Computed values

formula	space group	theory	E_mix (ref. Ge3Si2C and Sn3Si2C, both Imm2) [meV atom⁻¹]
Sn5GeSi4C2	Cm	DFT-HSE06	50.42